Simulation summary

harmonic transition-state theory on optB88-vdW//rev-vdW-DF2 gives the reaction Ni(CH3CH(CH3)NCHCHNC(CH3)CH3)(iPr-dad)* → Ni(iPr-dad)* + CH3CH(CH3)NCHCHNC(CH3)CH3* on Ni/Si-terminated NiSi(010) (axes b < a < c) (iPr-dad: 1,4-diisopropyl-1,4-diazabutadiene) (remark: the same calculation in rev-vdW-DF2 missed its lab check on barriers) a log10 of the forward rate constant in s⁻¹ at 200 °C of 10.2, a log10 of the forward rate constant in s⁻¹ at 300 °C of 10.7 and a log10 of the forward rate constant in s⁻¹ at 400 °C of 11.1.